Compound	Symmetry	Case	Method	Remark	Result
amorphous SiO2 with 4.1 OH/nm²	-	reaction O-[C3H9Si]* + Hf(NEtMe)4 → O-Hf(NEtMe)3* + [C3H9Si]NEtMe (Hf(NEtMe)4 = tetrakis(ethylmethylamido)hafnium) at a full inhibitor layer of (dimethylamino)trimethylsilane (bound by SiMe3(NMe2) + H* → SiC3H9* + C2H7N; 2.8 per nm²), slab cell with a surface area of 1.45 nm²	rev-vdW-DF2//r²SCAN+rVV10	not checked against measurements; a higher saddle may lie on the way; from a constrained structure, not a true saddle; one patch of a glass that a learned potential made; the slab has a lower form	transition-state energy (relative to the separated reactants) 2.11 eV; activation barrier (from the adsorbed state) 2.73 eV
gaseous SiH(OMe)3⁺	-	doublet, cation of: trimethoxysilane	ωB97X-D3(BJ)	-	Hirshfeld charge on the Si atom 0.60 e; Hirshfeld charge on the lone H on the central Si -0.03 e; least positive Hirshfeld charge on one methoxo ligand -0.01 e; most positive Hirshfeld charge on one methoxo ligand 0.41 e; Hirshfeld spin population on the Si atom 0.01; Hirshfeld spin population on the lone H on the central Si 0.00
CH3CH2CH2CH2* → CH3CH2CH2CH* + H* on Ru(10-15)	-	-	rev-vdW-DF2	not checked against measurements	reaction energy (each species adsorbed separately) -0.17 eV
reaction Mo((CH3)3CN)2(N(CH3)2)2* → Mo((CH3)3CN)2(N(CH3)2)* + N(CH3)2* on Mo(110) precovered with 1.1 (CH3)3CN per nm²	-	lateral cell area: 1.75 nm²	harmonic transition-state theory on r²SCAN+rVV10//rev-vdW-DF2	the same calculation in rev-vdW-DF2 missed its lab check on clean surfaces' barriers; an adsorbed state may be short-lived; the barrier may be far too high, as the top wasn't joined to the reactant; no saddle, as the path falls straight to the products; may be too fast, as any rise to the separated fragments isn't counted	log10 of the forward rate constant in s⁻¹ (200 °C) 9.6; log10 of the forward rate constant in s⁻¹ (300 °C) 10.3; log10 of the forward rate constant in s⁻¹ (400 °C) 10.9
aqueous cleavage of the Si-Si bond of SiH2-SiH2 in the ring SiH2(SiH2)3 (a cluster model of amorphous silicon) by water	-	in neat water with 3 additional explicit waters, direct route without adduct formation	LC-ωPBE-D3(BJ)/SMD//B3LYP-D4	this method missed its lab check; the change with temperature is unreliable	log10 of the Eyring rate per bond in s⁻¹ (80 °C, in pure water) -3.9; log10 of the Eyring rate per bond in s⁻¹ (160 °C, in pure water) -2.1
gaseous Zr(NH2)	-	name: amidozirconium	ωB97M-V//ωB97X-D3(BJ)	a ground state's spin is unsure	Zr 5s share of the orbital emptied by vertical ionization 85 %; Zr 4d share of the orbital emptied by vertical ionization 11 %; root-mean-square radius of the orbital emptied by vertical ionization 2.1 Å
half-reaction [AuCl2(H2O)2]⁺(aq) + 2 e⁻ → [AuCl2]⁻(aq) + 2 H2O	-	-	ωB97M-V/C-PCM//B3LYP-D4 with no outer waters and a literature proton hydration energy	the same calculation in ωB97M-V/SMD missed its lab check	standard reduction potential vs SHE 2.05 V
a-InGaZnO4 (low density, 5.24 g/cc)	-	O atom (bonded to 1 In, 1 Ga and 1 Zn at 1.83 to 2.07 Å), pristine, quenched model 5	r²SCAN with semicore states	such values missed their lab check; a learned potential made the glass	quadrupole coupling C_Q of ¹⁷O 5.01 MHz
2H-MoSe2 (P63/mmc) substitutionally doped with tantalum to 5.0×10²⁰ cm⁻³ (3.12% of the molybdenum sites)	-	periodically doped bulk layered solid, neutral dopants, cell held at the pristine r2SCAN+rVV10 size and shape, no spin-orbit interaction	TASK on r²SCAN+rVV10 geometries	not checked against measurements; the sampled k-points may miss some valleys	Fermi level below the valence band edge (undoped host with as many holes in jellium) 0.253 eV
clean Pt(111)	-	reaction Hf(NMe2)4 → C8H23HfN4* + H* (by C-H scission; Hf(NMe2)4 = tetrakis(dimethylamido)hafnium) at a full inhibitor layer of 3-hexyne (bound by hexyne → C6H9* + ½ H2; 3.0 per nm²), slab cell with a surface area of 1.67 nm²	rev-vdW-DF2//r²SCAN+rVV10	not checked against measurements	transition-state energy (relative to the separated reactants) 0.83 eV; activation barrier (from the adsorbed state) 1.48 eV; shift of the transition-state energy by the inhibitor (inhibited less uninhibited surface, each at its best site) 3.59 eV
oxygen vacancy near the a-Al2O3/a-InGa3Zn2O8 interface	-	1.2 Å from interface 1 in a-Al2O3, coordinated by 2 Al and 1 Ga	TASK	one site in one model; shallow levels aren't counted; a nearby site is lower; a lower state of another sort isn't counted; includes a wider rearrangement of the stack; a lower structure may be missing	stable charge with the Fermi level at the VBM of amorphous InGa3Zn2O8 2 e; stable charge with the Fermi level at the CBM of amorphous InGa3Zn2O8 0.00 e
gas-phase reaction [GaHCl2]2 → 2 GaHCl2	-	-	a collision-limit estimate on r²SCAN-D4//PBE0-D3(BJ)	not checked against measurements	log10 of an upper bound on the high-pressure rate constant in s⁻¹ (200 °C) 7.1; log10 of an upper bound on the high-pressure rate constant in s⁻¹ (300 °C) 9.1; log10 of an upper bound on the high-pressure rate constant in s⁻¹ (400 °C) 10.4
the aqueous equilibrium [As(OH)2(H2O)]⁺ ⇌ [As(OH)3] + H⁺	-	-	PBE0-D3(BJ)/SMD//B3LYP-D4 with 12 explicit outer waters	the same calculation in ωB97M-V/SMD missed its lab check; the method's mean absolute error on like measurements is 2.2 log units; a structure keeps a stray imaginary mode	pKa at 25 °C -2.8
gaseous P(SiH3)3⁺	-	doublet, cation of: tris(silyl)phosphine	ωB97X-D3(BJ)	-	zero-point energy 2.108 eV
H-terminated Si(100)-(2×1) (initially one H per dimer atom) with 0.8 H atoms per nm² replaced by Cl	-	recoil ejection of SiCl from the surface, single 9.692 eV recoil event, entire SiCl fragment knocked perpendicularly away from the surface, initially held by 3 Si–Si bonds with its Si atom 1.94 Å lower than the highest atom, lateral cell area 1.18 nm², 0 K	r²SCAN molecular dynamics	-	largest displacement in the slab (as the SiCl comes clear) 1.03 Å
excess Si atom in non-crystalline Ti42Si8N50	-	largest interstitial voids as initial sites, relaxed, arithmetic mean over sites	PBEsol on r²SCAN geometries	not checked against measurements; a learned potential made the glass; the glass settled further at some sites	solution energy (against bulk Si) 0.16 eV
dissociation of adsorbed SiF2I2 into SiFI2* and F* on Si-terminated t-MoSi2(112) (tetragonal)	-	-	optB88-vdW//rev-vdW-DF2	not checked against measurements	reaction energy (each species adsorbed separately) -1.22 eV
gas-phase electron-impact dissociative ionization e + InF3 → InF2⁺ + F + 2e	-	-	CCSD(T)//ωB97X-D3(BJ)	not checked against measurements	thermochemical threshold energy at 0 K 13.44 eV
gaseous WH3⁻	-	quintet, anion of: tungsten trihydride	ωB97X-D3(BJ)	-	zero-point energy 0.371 eV
Ge(100)-(2×1):H,OH with one of each on every dimer and all OH along the same edge of the row	-	B atom (in BCl2; bonded to 2 Cl, and to O of the surface) of the adsorbed product of the step O-H* + BCl3 → O-BCl2* + HCl, 0.78 nm⁻² coverage	r²SCAN on r²SCAN+rVV10 geometries	the product may have lower forms	Bader charge of B (ground state) 2.17 e
indium monoarsenide	No. 216	γ-line for a rigid shift of 1/2[1-10] on the (111) plane, shuffle-type slip, 10×10²⁰ e⁻/cm³ of free carriers	PBEsol on r²SCAN geometries	not checked against measurements	unstable stacking fault energy (also relaxed sideways) 460 mJ/m²
single gas-phase pair of neutral Be and Kr atoms	-	lowest-energy electronic solution found, vs. two non-interacting atoms	scalar-relativistic MP2	not checked against measurements	interaction energy (2.4 Å apart) 0.726 eV; interaction energy (2.6 Å apart) 0.462 eV; interaction energy (2.8 Å apart) 0.281 eV; interaction energy (3 Å apart) 0.161 eV; interaction energy (3.25 Å apart) 0.071 eV; interaction energy (3.5 Å apart) 0.025 eV
N on O's site in amorphous In-Ga-Zn oxide (In:Ga:Zn = 3:1:1)	-	at an O site originally bonded to Ga at 1.87 Å, In at 2.18 Å, In at 2.25 Å, In at 2.30 Å, Fermi level at the conduction band minimum, against ½N2 and ½O2	DD-PBE0	a learned potential made the glass; not checked against measurements, and a related check on crystals missed; one site in one model	formation energy (charge +1) 6.27 eV; formation energy (charge -1) 3.66 eV
tetragonal zirconium(IV) oxide	-	P atom occupying a Zr lattice site, Δμi = 0 for all elements, relative to the elemental phases	hybrid DFT (HSE06)	a hybrid suits this metal reservoir poorly; not checked against measurements	formation energy with Fermi level in mid gap 4.52 eV; most stable charge with Fermi level in mid gap 1 e; formation energy with Fermi level at valence band top (charge +1) 1.65 eV; formation energy with Fermi level at valence band top (charge -1) 10.71 eV